Formula  Functional  Remark  Result
Fm-3m HfC(100) on C2/m Lu2Si2O7(010), fit 2  r2SCAN+rVV10  this method failed a lab check: work of separation  work of separation 1.45 J/m²
V₃B₂(100)/SnF₄(001) junction  r2SCAN+rVV10  this method failed a lab check: work of separation  work of separation 3.24 J/m²
P-3m1 Er2O2Se(0001) on I-42d CuGaSe2(101)  r2SCAN+rVV10  -  work of separation 0.640 J/m²; shortest distance across 1.86 Å; interface dipole -1.14 eV
Au(111)/ZnAs(100) junction  r2SCAN+rVV10  this method failed a lab check: work of separation  work of separation 1.26 J/m²
Ni₂Si(100)/CuAlTe₂(110) junction  r2SCAN+rVV10  this method failed a lab check: work of separation  work of separation 1.77 J/m²
Nb₃Te(110)/TiAlN₂(001) [rock salt (100)] junction  r2SCAN+rVV10  -  work of separation 3.44 J/m²; shortest distance across 2.17 Å; contact potential 1.98 eV
Fm-3m Al(100) on Ia-3 In2O3(110)  r2SCAN+rVV10  this method failed a lab check: work of separation  work of separation 2.17 J/m²
AlInAs₂(112) [zincblende (110)]/Bi₂O₂Se(103) junction  r2SCAN+rVV10  -  work of separation 1.12 J/m²; shortest distance across 1.76 Å; interface dipole 0.420 eV
RuAl(100)/Cu₂ZnGeTe₄(001) junction  r2SCAN+rVV10  this method failed a lab check: work of separation  work of separation 3.91 J/m²
film of Rh(111) on CaCO₃(10−14)  r2SCAN+rVV10  this method failed a lab check: a work of adhesion's change between two substrates  work of separation 0.810 J/m²; work of adhesion (at most twice the metal's surface energy) 0.812 J/m²; contact angle 134 degrees
cubic CdS(111)B/rhombohedral Ga₂O₃(0001) junction, lattice match 2  r2SCAN+rVV10  -  work of separation 1.02 J/m²; shortest distance across 2.18 Å; interface dipole -1.01 eV
Y₂Ti₂O₇(110)/Ca₂Nb₂O₇(110) junction  r2SCAN+rVV10  -  work of separation 2.84 J/m²; shortest distance across 1.92 Å; interface dipole -0.414 eV
P63/mmc Li3P(0001) on P63/mmc InSe(0001)  r2SCAN+rVV10  -  work of separation 0.418 J/m²; shortest distance across 2.63 Å; interface dipole -1.34 eV
LaB₆(111)/GaAs(110) junction  r2SCAN+rVV10  this method failed a lab check: work of separation  work of separation 0.816 J/m²
I41/amd Sn(101) on Fm-3m Yb(111), fit 2  r2SCAN+rVV10  -  work of separation 1.92 J/m²; shortest distance across 3.06 Å
ScF₃(100)/FeP₂(101) junction  r2SCAN+rVV10  -  work of separation 0.643 J/m²; shortest distance across 1.99 Å; interface dipole 0.273 eV